{"compound": "AgPAsN", "space_group": "C2", "system": "C2 order with 36% unlike pairs", "method": "HSE06", "remark": "doubtful: the cells may differ in a second way, such as a distortion that only some of them made, so their differences needn't come from the stated change", "calculated E_gap [eV]": 0.0}
{"compound": "MoAu8", "space_group": "I4/mmm, #139", "method": "HISS", "calculated E_gap [eV]": 0.0}
{"compound": "Zr2HfS2Se4", "space_group": "P3m1, #156", "system": "-0.75% (0001) biaxial strain", "method": "PBEsol0", "calculated E_gap [eV]": 1.5}
{"compound": "Pd5PtC2", "space_group": "C2", "method": "PBEsol", "calculated E_gap [eV]": 0.0}
{"compound": "Y4SnGeSe2", "space_group": "P2/m, #10", "method": "WC", "calculated E_gap [eV]": 0.0}
{"compound": "BaCa4Te3Se2", "space_group": "Cm, #8", "system": "+2.4% (010) biaxial strain", "method": "optB88-vdW", "calculated E_gap [eV]": 1.8}
{"compound": "Gd3RuO7", "space_group": "Cmcm", "system": "-1.5% biaxial strain in the (010) plane", "method": "PBEsol", "calculated E_gap [eV]": 0.0}
{"compound": "CuAgSb2O4", "space_group": "P1, #1", "method": "HSE06", "calculated E_gap [eV]": 2.7}
{"compound": "BaSrAu2S2F2", "space_group": "P4mm, #99", "method": "rVV10", "calculated E_gap [eV]": 0.4}
{"compound": "Sr2CaBr6", "space_group": "C2/m, #12", "system": "uniaxially strained by -0.75% along [001]", "method": "r2SCAN0", "calculated E_gap [eV]": 6.5}
{"compound": "LaPd2GeSb", "space_group": "P4/nmm, #129", "method": "r2SCAN", "calculated E_gap [eV]": 0.0}
{"compound": "K2Pd2CoS4", "space_group": "Fmmm", "system": "spins alternating (010) planes", "method": "r2SCAN", "remark": "doubtful: the k-points may have missed a band edge, or a crossing of bands", "calculated E_gap [eV]": 0.8}
{"compound": "Cs2SnF2Br2Cl2", "space_group": "Fmmm, #69", "system": "at the lattice parameters of Cs2GeF2Br2Cl2", "method": "HSE06", "calculated E_gap [eV]": 4.2}
{"compound": "WAl5", "space_group": "R32", "system": "+1% biaxial strain in the (10-10) plane", "method": "HSE06", "calculated E_gap [eV]": 0.0}
{"compound": "NiSi2P3", "space_group": "Cm", "system": "Imm2 order", "method": "HSE06", "calculated E_gap [eV]": 0.0}
{"compound": "HfTa2Rh3Zn6", "space_group": "Cmm2, #35", "method": "HSE06", "calculated E_gap [eV]": 0.0}